[HSE06 hybrid DFT] Ti2N2ClBr, two-dimensional (2D) nanosheet: calculated band gap = 1.79 eV